Computed values

| Compound | Symmetry | Functional | Cell volume per atom [A^3/atom] |
|---|---|---|---|
| Sc2Hf | Cm | r²SCAN | 23.7 |